Simulation summary

Q: What does DFT (r2SCAN) give for O8 Pb1 Rb2 Se2 (space group R-3m) (on the lattice of K2PbSe2O8)?
A: The calculated energy gap is 4.35 eV.

Task: estimate the DFT (r2SCAN) result for Ga1 La3 Zn2 (space group Cmmm).
Answer: E_f -0.43 eV atom⁻¹

Q: What does HISS+SOC give for AgCuSc2Se4 (space group I-42m)?
A: The calculated energy gap is 2.66 eV.

Task: estimate the MACE-MPA-0 (machine-learned potential) result for Pt3 V2 (space group I4/mmm).
Answer: c44 79.06 GPa, isotropic Poisson ratio (VRH) 0.332, polycrystalline longitudinal sound velocity 4.748 km/s, v_t (polycrystal) 2.382 km/s and Debye characteristic temperature from elastic data 325.7 K

Task: estimate the DFT (PBEsol) result for B1 Rh6 Zr2 (space group Fm-3m).
Answer: E_f -0.85 eV atom⁻¹

Task: estimate the hybrid DFT (HSE06) result for Ba2 H7 Tc1 (space group Cm) (+6.75% shear strain between [001] and [010]) (remark: doubtful: the cell may not be fully relaxed).
Answer: lowest Γ-point phonon frequency excluding acoustic modes (imaginary reported as negative) 56.76 1/cm

Task: estimate the r²SCAN+SOC result for Cd1 P2 Rb4 (space group R-3m).
Answer: calculated energy gap 0.96 eV

Q: What does DFT (PBEsol) give for CdSnO3 (cadmium metastannate) (space group Cmcm) (on the lattice of SrSnO3)?
A: The lowest Γ-point phonon frequency excluding acoustic modes (imaginary reported as negative) is 16.68 1/cm.

Task: estimate the HSE06+D3(BJ) result for LaBr2 (lanthanum(II) bromide) (space group R3m) (remark: doubtful: the average over energy may be far from the value at the Fermi level itself, and can even change the other way).
Answer: DOS near E_F (about ±0.2 eV) 1.209 states/eV per atom

Task: estimate the DFT (r2SCAN) result for MgHgZn2Te3Se (space group Cm).
Answer: effective mass of electrons 0.12 m_e

Q: What does DFT (PBEsol) give for La2 O6 Sn1 Sr1 (space group R-3) (-3% uniaxial strain along [11-20])?
A: The calculated energy gap is 3.70 eV.

Q: What does DFT (r2SCAN) give for Ga4NPAs2 (space group P-42m)?
A: The mass per unit volume is 5.225 g/cc, the mean nearest-neighbour distance is 2.190 Å, the lattice parameter a is 5.315 Å, the cell parameter along the c axis is 5.330 Å and the first-shell ⟨d⟩ at the Ga site is 2.068 Å.

Q: What does PET-OMat-S (machine-learned potential) give for Mo3 W1 (space group Pm-3n)?
A: The average volume per atom is 16.1 Å³ per atom.

Task: estimate the vdW-DF3-opt2 result for As1 Ga1 S4 (space group I-4) (at 1.5 GPa).
Answer: average volume per atom 21.8 Å³ per atom

Q: What does rSCAN give for NaSbS (space group P21/m) (remark: doubtful: it includes the strain energy of another functional's geometry)?
A: The E_f is -0.74 eV atom⁻¹.

Task: estimate the DFT (PBEsol) result for TaNb6Pd (space group Pm-3) (remark: doubtful).
Answer: λ_e-ph 1.443 and electronic mean free path at T = 300 K 0.935 nm